r²SCAN+rVV10 predicts that C$_{10}$H$_8$CdN$_2$O$_2$S$_2$ (P2$_1$/c) has a single-crystal elastic constant C46 of -0.5 GPa. r²SCAN+rVV10 gives Ba(O2)F3 (P-1) a single-crystal elastic constant C24 of 2.3 GPa, a single-crystal elastic constant C25 of -0.3 GPa, a single-crystal elastic constant C26 of -1.1 GPa, a single-crystal elastic constant C34 of 4.9 GPa, a single-crystal elastic constant C35 of 1.2 GPa and a single-crystal elastic constant C36 of -2.1 GPa. r²SCAN+rVV10 gives C$_{17}$H$_{11}$LaO$_{11}$ (P$\bar{1}$) a single-crystal elastic constant C11 of 76.0 GPa, a single-crystal elastic constant C12 of 21.4 GPa, a single-crystal elastic constant C13 of 13.2 GPa, a single-crystal elastic constant C22 of 20.4 GPa, a single-crystal elastic constant C23 of 19.3 GPa and a single-crystal elastic constant C33 of 38.4 GPa. r2SCAN meta-GGA predicts that Li$_2$Sr$_6$Cr$_2$ON$_8$ (P$\bar{1}$) has a single-crystal elastic constant C44 of 58.1 GPa, a single-crystal elastic constant C55 of 48.4 GPa, a single-crystal elastic constant C66 of 55.4 GPa, a single-crystal elastic constant C14 of 0.8 GPa, a single-crystal elastic constant C15 of 4.4 GPa and a single-crystal elastic constant C16 of -1.9 GPa. r²SCAN+rVV10 predicts that Ca2Sc3Sb4 (P21/c) has a single-crystal elastic constant C46 of 3.0 GPa. r²SCAN+rVV10 gives Ba2GeSb4S10 (P42/mbc) a single-crystal elastic constant C11 of 45.6 GPa, a single-crystal elastic constant C12 of 13.7 GPa, a single-crystal elastic constant C13 of 15.8 GPa, a single-crystal elastic constant C33 of 55.8 GPa, a single-crystal elastic constant C44 of 19.6 GPa and a single-crystal elastic constant C66 of 20.3 GPa. r2SCAN meta-GGA predicts that SrLa$_2$Cu$_6$ (P6/mmm) has a single-crystal elastic constant C11 of 97.3 GPa, a single-crystal elastic constant C12 of 69.9 GPa, a single-crystal elastic constant C13 of 46.6 GPa, a single-crystal elastic constant C33 of 73.4 GPa and a single-crystal elastic constant C44 of 17.2 GPa. r2SCAN meta-GGA gives Sc$_2$Pt$_4$GaAl (Amm2) a single-crystal elastic constant C44 of 84.0 GPa, a single-crystal elastic constant C55 of 50.5 GPa and a single-crystal elastic constant C66 of 55.3 GPa. r²SCAN+rVV10 predicts that CH$_7$F$_5$N$_6$O$_2$S (P$\bar{1}$) has a single-crystal elastic constant C24 of -1.5 GPa, a single-crystal elastic constant C25 of 0.5 GPa, a single-crystal elastic constant C26 of 3.0 GPa, a single-crystal elastic constant C34 of 9.2 GPa, a single-crystal elastic constant C35 of 2.4 GPa and a single-crystal elastic constant C36 of 3.0 GPa. r2SCAN meta-GGA predicts that Ca$_3$Ag$_3$SbP$_2$ (P$\bar{6}$2m) has a single-crystal elastic constant C11 of 116 GPa, a single-crystal elastic constant C12 of 33.8 GPa, a single-crystal elastic constant C13 of 45.7 GPa, a single-crystal elastic constant C33 of 128 GPa and a single-crystal elastic constant C44 of 43.5 GPa. r2SCAN meta-GGA predicts that Ta3WIr4 (Pmmm) has a single-crystal elastic constant C44 of 202 GPa, a single-crystal elastic constant C55 of 144 GPa and a single-crystal elastic constant C66 of 168 GPa. r2SCAN meta-GGA predicts that Co2Si-type Sr$_2$Ge has a single-crystal elastic constant C11 of 46.0 GPa, a single-crystal elastic constant C12 of 16.2 GPa, a single-crystal elastic constant C13 of 17.9 GPa, a single-crystal elastic constant C22 of 57.0 GPa, a single-crystal elastic constant C23 of 22.8 GPa and a single-crystal elastic constant C33 of 55.5 GPa.